Simulation summary

With DFT-PBEsol, we obtain for AlInCr2O8 in P-3m1 a bulk modulus B of 48 GPa.
Calculations on tetragonal SnPb$_9$Si$_2$ in P-4m2, No. 115 with PET-OMAD-S (machine-learned potential) yield a bulk modulus B of 34 GPa.
Calculations on tetragonal ZrNiAuSi$_2$ in I-4m2, No. 119 with DFT (r2SCAN) yield a bulk modulus B of 168 GPa.
With DFT-PBEsol, we obtain for tetragonal Cd$_4$BeS$_5$ in I-4m2, No. 119 a bulk modulus B of 67 GPa.
With PET-OMat-S (machine-learned potential), we obtain for orthorhombic Ru$_3$Pt$_5$ in Cmmm, No. 65 a bulk modulus B of 258 GPa.
With DFT-PBEsol, we obtain for tetragonal V$_2$Ir in I4/mmm, No. 139 a bulk modulus B of 266 GPa.
Calculations on tetragonal WMoO$_6$ in P4/mmm, No. 123 with PET-OMAD-S (machine-learned potential) yield a bulk modulus B of 226 GPa.
With DFT-PBEsol, we obtain for tetragonal Cu$_2$NiAl$_3$ in P4/mmm, No. 123 a bulk modulus B of 145 GPa.
Calculations on trigonal V$_2$IrNi$_2$Si$_4$ in P3m1, No. 156 with PET-OMat-S (machine-learned potential) yield a bulk modulus B of 162 GPa.
With DFT-PBEsol, we obtain for orthorhombic Mo$_4$Co$_2$NiPt in Pmm2, No. 25 a bulk modulus B of 284 GPa.
With DFT (r2SCAN), we obtain for alpha-NbO$_2$ a bulk modulus B of 238 GPa. Experiment gives it a bulk modulus of 234.19 GPa (tetragonal, 296 K, isothermal, Hill average from single-crystal constants, ultrasonic pulse).
Calculations on tetragonal InAlPSb in P-4m2, No. 115 with DFT (r2SCAN) yield a bulk modulus B of 62 GPa.
With PET-OMat-S (machine-learned potential), we obtain for ZrVCu2Ga4 in P4mm a bulk modulus B of 98 GPa.
Calculations on monoclinic FeAlO$_4$ in P2$_1$/c, No. 14 with MACE-MPA-0 (machine-learned potential) (remark: not the ground state) yield a bulk modulus B of 135 GPa.
With MACE-MPA-0 (machine-learned potential), we obtain for monoclinic CoCu$_5$ in C2/m, No. 12 a bulk modulus B of 138 GPa.
With DFT-PBEsol, we obtain for BaCa3O4 in Pm-3m (on the lattice of SrCa3O4) (remark: doubtful: two programs disagree under PBEsol) a bulk modulus B of 148 GPa.
Calculations on orthorhombic CaTiO3 in Pnma with MACE-MPA-0+D3(BJ) (machine-learned potential) yield a bulk modulus B of 184 GPa. In experiments on it, the bulk modulus is 177 GPa (perovskite, adiabatic).
With MACE-MPA-0 (machine-learned potential), we obtain for orthorhombic Rh$_2$SiAs in Pmc2$_1$, No. 26 a bulk modulus B of 177 GPa.
With DFT (r2SCAN), we obtain for tetragonal MnCo$_2$Mg$_3$ in P4/mmm, No. 123 (on the lattice of MnCo2Tl3) a bulk modulus B of 35 GPa.
With PET-OMat-S (machine-learned potential), we obtain for VAg4 in C2/m a bulk modulus B of 85 GPa.
Calculations on tetragonal Rb$_2$LiAuH$_6$ in I4/mmm, No. 139 with DFT (r2SCAN) yield a bulk modulus B of 15 GPa.
Calculations on orthorhombic Au$_5$Al in Pmmn, No. 59 with DFT-PBEsol yield a bulk modulus B of 162 GPa.
Calculations on rhombohedral HgInAsS in R3m, No. 160 with PET-MAD-S 1.6 (machine-learned potential) yield a bulk modulus B of 54 GPa.
With DFT-PBEsol, we obtain for trigonal CoRhAs$_2$ in P-3m1, No. 164 a bulk modulus B of 184 GPa.